Simulation summary

Crystal  Space group  Case  expt.  Method  Result
alpha-quartz GeO2  P3221  -  a = 4.987, c = 5.652 Å (α-quartz type, 299 K), density = 4.228 g/cm³ (α-quartz type, 298 K)  LDA  cell length a 4.889 angstrom; unit-cell parameter c 5.626 angstrom; calculated density 4.476 g cm⁻³; mean distance to the closest neighbouring atom 1.741 angstrom; minimum interatomic distance 1.741 angstrom
Ga2AlAs3  Imm2  Bi-for-As substitution (next to 1 Al and 3 Ga), biaxial ε∥ = +0.75% on (001), doping level 1/15  -  PBEsol  cell length a 4.044 angstrom; length of lattice vector b 12.12 angstrom; mean dopant-site bond length (CN = 4) 2.658 angstrom; atomic volume change ΔΩ/Ω0 1.437 %
HgZnS2  P2  I-for-S substitution (site 2 of 4), 16.7% I doping  -  r2SCAN  cell length a 7.267 angstrom; length of lattice vector b 3.918 angstrom; unit-cell parameter c 9.415 angstrom; mean dopant-site bond length (CN = 4) 2.990 angstrom; atomic volume change ΔΩ/Ω0 9.228 %
MoP2  P63/mmc  vanadium-for-Mo substitution, 1 in every 8 substituted  -  PBE  cell length a 3.347 angstrom; unit-cell parameter c 10.14 angstrom; mean dopant-site bond length (CN = 6) 2.370 angstrom; atomic volume change ΔΩ/Ω0 -1.062 %